## 4H-SiC [P6_3mc], defect pair of a chlorine-for-carbon substitution and a silicon vacancy defect (Cl_C–Vac_Si), 4H polytype, charge +2, spin 3/2, on the hexagonal site of Si and the quasi-cubic site of C, about Cs symmetry, nucleus: C with 3 Si at 1.84 to 1.85 Å, with the most spin, mean of 3 alike
DD-PBE0 on HSE06 geometries results
remark: a state with opposed spins is lower; the ground state is unsure
isotropic ¹³C hyperfine coupling constant: 30.2 MHz
dipolar ¹³C hyperfine coupling constant T (A∥ = a_iso + 2T): 21.0 MHz
net unpaired spin inside the atomic Voronoi polyhedron: 0.736 electrons